Simulation summary

According to r2SCAN, InNTi₂ MAX phase has a magnetic moment per atom of 0.0 Bohr magnetons per atom.
According to r2SCAN, monoclinic Ba₅O₆Sc in No. 12 has a magnetic moment per atom of 0.0 Bohr magnetons per atom.